Simulation summary

According to r2SCAN, a neutral Zn-on-Ta antisite in TaCu2Zn3 (P4/mmm) (24 atoms/cell) has a mean radial displacement of the defect's first coordination shell (positive outward) of -0.025 Å and a maximum change in position of a host atom of 0.046 Å.
According to PBEsol, a neutral Rh-on-Te antisite (site 1 of 3) in Rh3PtTe8 (C2/m) (36-atom simulation cell, with respect to the elemental phases) (remark: doubtful: the cell, or its vacuum, may be too small for this result) has a defect formation enthalpy ΔHf of 2.64 eV.
At the r2SCAN level, the (010) surface of Sc3GaN4 (C2/m) (6.2 Å film) shows a conduction band minimum below the vacuum level of 2.20 eV.
At the BEEF-vdW level, HfTiFe2Ir2Ga2 (P-4m2) shows a density of electronic states g(E) within roughly 0.4 eV on either side of the Fermi level of 0.313 states/eV per atom.
At the r2SCAN level, a neutral Mn vacancy in TaMnCo2 (Fm-3m) (32-atom cell) shows a density of electronic states g(E) within roughly 0.4 eV on either side of the Fermi level of 0.447 states/eV per atom, a DOS spin polarization near EF of 66.89 %, a net spin magnetisation per cell of 41.47 Bohr magnetons and a highest spin magnetic moment among all atomic sites of 3.629 Bohr magnetons.
At the PBEsol level, Ga replacing Co (next to 8 Fe and 4 Pt) in Fe6Co3Pt4Ni3 (Cmmm) (1 of 6 replaced) shows a substitution energy of -0.83 eV.
At the PBEsol level, the (110) surface of RuSbP (Pmn21) (10.6 Å thin film) shows a mean nearest-neighbour (NN) spacing of 2.375 Å, a film thickness measured between the outermost atomic centers of 8.949 Å and a minimum interatomic distance of 2.225 Å.
According to r2SCAN, a two-dimensional (2D) nanosheet of Ge4SeSTe2 (remark: doubtful: it includes the strain energy of another functional's geometry) has an alloy formation energy referenced to the corresponding Ge2SeTe and Ge2STe sheets of -1.212 meV per atom.